{"formula": "(101) surface of α-cristobalite SiO2 with 4.9 Q³ silanols per nm²", "case": "reaction Ga-O-H* + Sn(NMe2)4 → Ga-O-Sn(NMe2)3* + HNMe2 (next cycle's ligand exchange; following O-H* + GaMe3 → O-GaMe2* + CH4 and then O-GaMe2* + H2O → O-GaMe(OH)* + CH4 and then O-GaMe(OH)* + H2O → O-Ga(OH)2* + CH4; the grafted Ga is bonded to one O and one OH of the surface), A_cell = 1.63 nm²", "xc": "HSE06-D3(BJ)//r2SCAN+rVV10 with a ωB97M-V cluster correction", "remark": "not checked against measurements; includes a rearrangement of the surface; the starting surface has a lower form", "adsorption energy prior to reaction (negative values indicate binding) [eV]": -2.02}